Calculated properties

r2SCAN+rVV10 run on SnGe₄Pb (space group C2, No. 5) (remark: doubtful: it includes the strain energy of another functional's geometry) finished: formation enthalpy = 0.25 eV/atom